DFT results

* iron aluminate spinel, neutral lithium in an interstitial position, 28-atom host supercell: r2SCAN net spin moment of the cell 0.153 μB, largest spin moment on one atom 3.164 μB